Computed values

formula  symmetry  system  method  remark  substitutional energy [eV]
La2Au3ZnGa4  P-4m2, #115  substitutional In on the Ga site (site 1 of 3), site fraction 1/16  AM05  doubtful: it includes the strain energy of another functional's geometry  0.4
La2Sc4Ge3O2  I4/mmm, #139  substitutional Se on the O site, site fraction 1/6  PBEsol  doubtful: it relaxed to a cell whose proportions differ from the given one's by over 8%  4.8
α-bismuth ferrite  -  substitutional Re on the Fe site, site fraction 1/8  r²SCAN  -  1.6
Ba4Rh2Ag  I-42d, #122  substitutional Au on the Ag site, site fraction 1/4  SevenNet-0 (machine-learned potential)  -  -0.9
Ti2WNi  Fm-3m, #225  substitutional Hf on the Ti site, site fraction 1/16  HSE06  -  0.4
Mo2RhCo  P4/mmm  Nb substituting for Mo, 1 in 16  HSE06  -  -0.6
Ni2AuIn2  P4/mbm, #127  substitutional Zn on the In site, site fraction 1/12  HSE06  -  0.4
Mg9Si5  P63/m, #176  substitutional Cu on the Mg site (11-fold site), site fraction 1/18  r²SCAN  -  1.0
L12 VIr3  -  substitutional Pt on the Ir site, site fraction 1/24  r2SCAN+rVV10  -  0.1
Zr3SiO8  I-42m, #121  substitutional S on the O site (4-fold site), site fraction 1/32  HSE06  -  4.4
ordered RbSbS0.5Se1.5  P1, #1  substitutional Br on the Se site (site 2 of 3), site fraction 1/12  PBEsol  -  -0.4
Pb4SnSeTe4  R-3m, #166  substitutional Ga on the Sn site, site fraction 1/4  SevenNet-l3i5 (machine-learned potential)  -  0.3
Fr4TeO5  I4  V substituting for Te, 1 in 4  r²SCAN  doubtful: the cell's symmetry or starting geometry may have kept it from a lower structure  -3.5
famatinite Cu3SbS4  I-42m, #121  substitutional Ru on the Sb site, site fraction 1/4  PBEsol  -  0.1
ordered In0.375Ga0.25Al0.375As  P222, #16  substitutional Sn on the In site (site 2 of 3), site fraction 1/6  r²SCAN  -  1.4
Cu2SiSe3  Imm2, #44  substitutional As on the Se site (next to 3 Cu and 1 Si), site fraction 1/15  PBEsol  -  0.9
CaMgSc4O8  R3m  Ti substituting for Sc (4-fold site), 1 in 16  r2SCAN+rVV10  doubtful: the run may have ended in a false, metastable or unconverged electronic or spin state  2.3
Ru2PtAl3  Cmmm, #65  substitutional Cd on the Al site (14-fold site), site fraction 1/12  WC  doubtful: it includes the strain energy of another functional's geometry  2.7
Ta2W3TiC6  P4mm  Si substituting for C (next to 4 Ta and 2 W), 1 in 24  r²SCAN  -  4.0
KAsSe2  Cc, #9  substitutional S on the Se site (site 2 of 4), site fraction 1/16  HSE06  doubtful: it includes the strain energy of another functional's geometry  0.0
C15 NbCo2  -  substitutional Li on the Nb site, site fraction 1/8  SevenNet-l3i5 (machine-learned potential)  -  0.9
CaZrIr4Si4  P4/mmm  Ru substituting for Ir, 1 in 12  PBEsol  -  0.4
infinite-layer SrCuO2  P4/mmm  Ba substituting for Sr, 1 in 8  AM05  doubtful: it includes the strain energy of another functional's geometry  0.6
Pd2AuSe3  P-3m1, #164  substitutional Cu on the Au site, site fraction 1/6  PBEsol  -  0.3
ScPd6Sb  P4/mmm, #123  substitutional Ga on the Sb site, site fraction 1/4  HSE06  -  -0.5
PNO  Cc, #9  substitutional S on the O site, site fraction 1/12  r2SCAN+D3(BJ)  -  3.7
Al8C3N4  R-3m, #166  substitutional H on the N site (site 2 of 2), site fraction 1/12  HSE06  -  4.8
TiPt4S3Se7  P3m1, #156  substitutional I on the S site (site 1 of 3), site fraction 1/9  PET-MAD-S 1.6 (machine-learned potential)  doubtful: it includes the strain energy of another functional's geometry  0.6
In2Al4N3P3  P1  Cd substituting for In (site 1 of 2), 1 in 4  r²SCAN  -  0.2
ramsdellite TiO2  Pnma  Au substituting for Ti, 1 in 8  r2SCAN+rVV10  -  11.2
ordered Sn0.75Ge0.25S0.25Se1.75  Cm, #8  substitutional Te on the Se site (site 6 of 7), site fraction 1/21  rVV10  -  0.5
ZrTiPt2Si2  P-4m2  N substituting for Si (site 2 of 2), 1 in 8  PBEsol  -  4.0